Simulation summary

1. lithium manganese hydroxysulfate (LiMn(SO4)(OH)) (space group P2_1/c, #14): HSE06 high-frequency dielectric constant 2.58, optical index n 1.61, optical anisotropy Δn 0.015, normal-incidence reflectance below the band gap 0.054, electronic contribution to the polarizability 7.86 Å³ per formula unit
2. barium aluminum sulfide (BaAl2S4) (space group Cccm, #66): r2SCAN+rVV10 dNN(Al–S) 2.24 angstrom, dNN(Ba–S) 3.25 angstrom
3. tetragonal PbTiO3 (space group P4mm), electrons: r2SCAN+SOC thermopower S with 1e+18 carriers/cm³ at 900 K -706 μV/K, thermopower S with 1e+19 carriers/cm³ at 900 K -508 μV/K, thermopower S with 1e+20 carriers/cm³ at 900 K -310 μV/K, thermopower S with 1e+21 carriers/cm³ at 900 K -119 μV/K
4. cubic barium yttrium tantalate, negative charge carriers (e⁻): r2SCAN+SOC thermopower S with 1e+18 carriers/cm³ at 600 K -675 μV/K, thermopower S with 1e+19 carriers/cm³ at 600 K -478 μV/K, thermopower S with 1e+20 carriers/cm³ at 600 K -287 μV/K, thermopower S with 1e+21 carriers/cm³ at 600 K -126 μV/K
5. magnesium gallium selenide (MgGa2Se4) (space group R-3m, #166), at 300 K: r2SCAN+rVV10 third- to second-order force ratio F3/F2 in percent at classical thermal displacements 19, 4ph percentage of the scattering rate of heat-carrying modes 10, coherences' conductivity κC as a percentage of total lattice thermal conductivity 1
6. CuAu-ordered Ga2AsP: r2SCAN pressure derivative of the highest mode frequency 5.2 cm-1/GPa, Grüneisen parameter of the highest-frequency mode 1.19, minimum mode Grüneisen parameter for frequencies at or above 50 cm-1 -0.8, bulk modulus 80 GPa
7. Mo3Ag2Te3O16 (space group C2, #5), negative charge carriers (e⁻): HSE06+SOC maximum power factor divided by relaxation time at 300 K 5.5 ×10¹⁰ W/(m K² s), maximum power factor divided by relaxation time at 600 K 7.1 ×10¹⁰ W/(m K² s), maximum power factor divided by relaxation time at 900 K 7.0 ×10¹⁰ W/(m K² s)
8. Ba3In2P4O16 (space group P2_1/c, #14), p-type conduction: HSE06+SOC (remark: The holes are so heavy that they may hop rather than move in bands, which the calculation assumes) thermopower S with 1e+18 carriers/cm³ at 900 K 821 μV/K, thermopower S with 1e+19 carriers/cm³ at 900 K 622 μV/K, thermopower S with 1e+20 carriers/cm³ at 900 K 424 μV/K, thermopower S with 1e+21 carriers/cm³ at 900 K 227 μV/K
9. PdSmKO3 (space group C2/m, #12), at 300 K: r2SCAN cutoff frequency for 50% of the phonon heat transport in 100 nm grains 68 1/cm, cutoff frequency for 90% of the phonon heat transport in 100 nm grains 326 1/cm
10. CdAg4Si2S7 (space group Cc, #9): r2SCAN ΔE_hull 5 meV per atom, cohesive energy Ec 3.57 eV/atom, mass density 4.49 g cm⁻³
11. GaPtNb (space group F-43m, #216), at 600 K: r2SCAN frequency at which the normalised accumulated lattice thermal conductivity reaches 50% 71 1/cm, frequency at which the normalised accumulated lattice thermal conductivity reaches 90% 145 1/cm
12. YCu3S3 (space group P-31m), holes: r2SCAN+SOC max. power factor/τ (Seebeck magnitude ≥ 100 μV/K, T = 300 K) 7.9 ×10¹⁰ W/(m K² s)
13. Al2CaGe2O8 (space group P-3, #147), p-type conduction: r2SCAN+SOC (remark: The holes are so heavy that they may hop rather than move in bands, which the calculation assumes) thermopower S with 1e+18 carriers/cm³ at 300 K 774 μV/K, thermopower S with 1e+19 carriers/cm³ at 300 K 576 μV/K, thermopower S with 1e+20 carriers/cm³ at 300 K 377 μV/K, thermopower S with 1e+21 carriers/cm³ at 300 K 178 μV/K
14. magnesium indium telluride (MgIn2Te4) (space group I-4, #82): r2SCAN and r2SCAN+rVV10 high-frequency dielectric constant 7.54, ε_ion 2.77, optical index n 2.75, optical anisotropy Δn 0.029, normal-incidence reflectance below the band gap 0.217, electronic contribution to the polarizability 40.3 Å³ per formula unit
15. CoBa2SbO6 (space group I4/mmm, #139): r2SCAN+U per-axis rms displacement of Ba atoms from equilibrium at 0 K 0.034 angstrom, per-axis rms displacement of Co atoms from equilibrium at 0 K 0.041 angstrom, per-axis rms displacement of Sb atoms from equilibrium at 0 K 0.028 angstrom, per-axis rms displacement of O atoms from equilibrium at 0 K 0.058 angstrom
16. NiGeO3 (space group Pmma, #51): HSE06 high-frequency dielectric constant 3.72, optical index n 1.93, optical anisotropy Δn 0.068, normal-incidence reflectance below the band gap 0.101, electronic contribution to the polarizability 6.28 Å³ per formula unit